{"formula": "reaction HCOOH* → HCOO* + H* on Ru(0001) precovered with 0.6 p-cymene per nm²", "case": "1.59 nm² cell, cymene: p-cymene", "xc": "rev-vdW-DF2", "remark": "this method missed its lab check on clean surfaces' barriers; any barrier to entering the layer is left out", "transition-state energy relative to the gas-phase reactant [eV]": -0.55}
{"formula": "NH3(ads) → NH2(ads) + H(ads) on Mo(321) at a Cl precoverage of 7.2 nm⁻²", "case": "1.11 nm² cell", "xc": "optB88-vdW//rev-vdW-DF2", "remark": "the same calculation in rev-vdW-DF2 missed its lab check on clean surfaces' barriers; any barrier to entering the layer is left out", "transition-state energy relative to the gas-phase reactant [eV]": -0.11}
{"formula": "the reaction Nb(CH3)3Cl2* → Nb(CH2)(CH3)2Cl2* + H* on Si-terminated NbSi2(10-12) precovered with 9.8 H per nm²", "case": "1.53 nm² cell", "xc": "optB88-vdW//rev-vdW-DF2", "remark": "the same calculation in rev-vdW-DF2 missed its lab check on clean surfaces' barriers; the surface itself rearranges; the layer rearranges into a higher form than its reference, and a lower one may exist", "transition-state energy relative to the gas-phase reactant [eV]": -0.38, "ΔE_a,app (covered − clean), with gas-phase reference states [eV]": 0.68}
{"formula": "AlCl3* dissociation to AlCl2* + Cl* at the (0001) surface of cobalt", "xc": "rev-vdW-DF2", "remark": "this method missed its lab check; it probably has a faster way to split; an earlier saddle may be higher; a reactant or product has no intact minimum", "transition-state energy relative to the gas-phase reactant [eV]": -1.82}
{"formula": "the reaction Rh(CH2CHCH2)3* → Rh(CH2CHCH2)2(CH2CHCH)* + H* on Rh(211) precovered with 7.3 CO per nm²", "case": "1.78 nm² cell", "xc": "RPBE//rev-vdW-DF2", "remark": "the barrier may be too high, as the path starts above the reactants' lowest state; any barrier to entering the layer is left out", "transition-state energy relative to the gas-phase reactant [eV]": 2.90}
{"formula": "reaction Ir(acac)(CO)2* → Ir(acac)(CO)* + CO* on Ir(211) precovered with 7.7 CO per nm²", "case": "1.82 nm² cell, acac: acetylacetonate", "xc": "RPBE//rev-vdW-DF2", "transition-state energy relative to the gas-phase reactant [eV]": 2.07, "ΔE_a,app (covered − clean), with gas-phase reference states [eV]": 4.06}
{"formula": "RuF5(ads) → RuF4(ads) + F(ads) on RuAl(100) (Al termination, H precoverage 14.9 nm⁻²)", "case": "1.07 nm² cell", "xc": "RPBE//rev-vdW-DF2", "remark": "the layer rearranges into a higher form than its reference, and a lower one may exist; any barrier to entering the layer is left out", "transition-state energy relative to the gas-phase reactant [eV]": -7.24}
{"formula": "TaI5* → TaI4* + I* step on TaSi2(10-12) with Si termination and 6.5 I per nm² preadsorbed", "case": "1.53 nm² cell", "xc": "optB88-vdW//rev-vdW-DF2", "remark": "the same calculation in rev-vdW-DF2 missed its lab check on clean surfaces' barriers; the surface itself rearranges; the search may have missed a lower arrangement of the layer; the barrier may be too low, as DFT didn't follow the whole path", "transition-state energy relative to the gas-phase reactant [eV]": 0.27}
{"formula": "reaction Al(acac)I2* → AlI2* + acac* on Al/Cu-terminated θ-CuAl2(101)", "case": "acac: acetylacetonate", "xc": "RPBE//rev-vdW-DF2", "remark": "the path may rise further; only an estimate, as no saddle converged; the top lies below the separated reactants or products", "transition-state energy relative to the gas-phase reactant [eV]": 0.47}